DFT results

r2SCAN predicts that Co5Si3Ta4 (Amm2, No. 38) has a computed VBM–CBM gap of 0.0 eV.
r2SCAN predicts that O4SrTl2 (Pnma, No. 62) has a computed VBM–CBM gap of 0.5 eV.
HSE06 gives Cd2F2Te (P-3m1, No. 164) a computed VBM–CBM gap of 1.0 eV.
HSE06 gives LiPaN2 (I41/amd) a computed VBM–CBM gap of 2.9 eV.